Calculated properties

4H-silicon carbide, Ca replacing C (Ca$_{\mathrm{C}}$), site 2b at 1/3 2/3 0.44 by r2SCAN with HSE06 band edges -> N$_{unpaired}$ (q = +4) 0.00, N$_{unpaired}$ (q = +3) 1, N$_{unpaired}$ (q = +2) 0.00, N$_{unpaired}$ (q = -1) 1, N$_{unpaired}$ (q = -2) 0.00
inverse spinel magnesium gallate [P4$_1$22], N replacing O (N$_{\mathrm{O}}$), site 8d at 0.26 0.49 0.99 by HSE06 -> donor level (+1/0) above E$_v$ 1.21 eV, donor level (+1/0) below E$_c$ 3.55 eV, acceptor level (0/-1) above E$_v$ 2.46 eV, acceptor level (0/-1) below E$_c$ 2.29 eV